{"compound": "hexagonal lanthanum(III) oxide", "system": "N incorporated on the O sublattice complexed with Zr incorporated on the La sublattice (N_O–Zr_La), charge +3, spin 1/2, on the O site with 4 La at a mean 2.39 Å, about C1 symmetry, nucleus: La with 7 O at 2.31 to 2.94 Å and 1 N at 2.70 Å, 2.7 Å from the atom with the most spin", "method": "r²SCAN on HSE06 geometries", "remark": "the isotropic part lacks core polarization", "¹³⁹La isotropic hyperfine coupling constant [MHz]": 38.6, "anisotropic HF constant b of ¹³⁹La (defined by A∥ = a + 2b) [MHz]": 15.0}